Simulation summary

[mBEEF] Fe2TlSnO6 [R3]: average DOS within approximately ±0.4 eV of the Fermi level = 0.391 states/eV per atom, spin polarisation near the Fermi level = -26.58 %, largest atomic spin magnetic moment = 4.002 Bohr magnetons
[PBEsol+DMFT] D03 Mn3Si: largest lasting magnetic moment of any d shell in the paramagnetic regime = 2.232 Bohr magnetons, largest instantaneous d-shell magnetic moment = 2.703 Bohr magnetons
[SevenNet-l3i5 (machine-learned potential)] MoRuIrO6 [P3m1] (remark: without LO-TO splitting): maximum zone-center phonon frequency (no LO-TO splitting) = 666 cm^-1
[HSE] rhombohedral BiAlO3, Al-site vanadium, 12.5% V-doped (remark: doubtful): theoretical maximum bandgap in the neighbourhood of the Fermi energy = 2.857 eV
[HSE] (0001)-oriented Cr3C2 surface [R-3c], film 9.1 angstroms in thickness (remark: doubtful: it includes the strain energy of another functional's geometry): surface energy σ = 2.66 J/m²
[MGGAC] ScNbCo2 [P4/mmm], (110) surface, 8.6 Å film: net magnetic moment μ = 0.34 μ_B/atom
[HSE] (010)-oriented PbSnSSe surface [P21/m], film 4.2 angstroms in thickness: electron affinity = 3.16 eV
[GGA-PBEsol] Mg2Ge3O8 [P63mc], neutral V_Mg (6-fold site), periodic cell with 26 atoms: total spin moment ms of the cell = 2 Bohr magnetons, largest atomic spin magnetic moment = 0.323 Bohr magnetons
[GGA-PBEsol] (100)-oriented ScZr2Zn5 surface [I4/mmm], film 8.9 angstroms in thickness: surface energy σ = 1.62 J/m²
[r2SCAN+SOC] Ag5InSn [P4/mmm], neutral V_Sn, periodic cell with 28 atoms (remark: doubtful): average DOS within approximately ±0.4 eV of the Fermi level = 0.350 states/eV per atom
[Stillinger-Weber (force field)] Cd2Hg4S5Te [P3]: incompressibility = 61 GPa
[GGA-PBEsol] Mn2ZnGa [Fm-3m], Fe substituting for Mn, 1 in 16: average DOS within approximately ±0.4 eV of the Fermi level = 0.731 states/eV per atom, spin polarisation near the Fermi level = -49.88 %, total spin moment ms of the cell = 35.88 Bohr magnetons, largest atomic spin magnetic moment = 2.416 Bohr magnetons
[r2SCAN+D4] MgCd2Cl6, neutral V_Cl (next to 3 Cd) in a sheet, 27-atom cell, μi = μi(pure element) (remark: doubtful: it includes the strain energy of another functional's geometry): formation energy E_f = 3.76 eV
[SevenNet-l3i5 (machine-learned potential)] MoCoRhCu [I-4m2]: polycrystalline shear modulus in the Voigt-Reuss-Hill approximation = 54.29 GPa, Young's modulus (Voigt–Reuss–Hill average) = 150.4 GPa, mixing enthalpy with respect to I4/mmm MoRh2Cu and I4/mmm MoCo2Cu = 18.57 meV/atom, νH = 0.385, longitudinal wave speed cL in a polycrystal = 5.306 km/s, speed of sound (shear waves, polycrystal) = 2.294 km/s
[GGA-PBEsol] V3Cu [Pm-3n], neutral vanadium antisite on the Cu site, periodic cell with 32 atoms: average DOS within approximately ±0.4 eV of the Fermi level = 1.294 states/eV per atom, total spin moment ms of the cell = 0.000 Bohr magnetons, largest atomic spin magnetic moment = 0.000 Bohr magnetons
[HSEsol] CuBiS2 [R-3m]: theoretical bandgap = 1.51 eV; vs experiment: CuBiS2 (Pnma): band gap = 1.65 eV (approximate value)